Calculated properties

When TiNb2Sn (space group Ama2, #40) is calculated with HSE03, the computed band gap is 0.00 eV. When Si2SnGe (space group Cc, #9) is calculated with HSEsol, the computed band gap is 0.88 eV.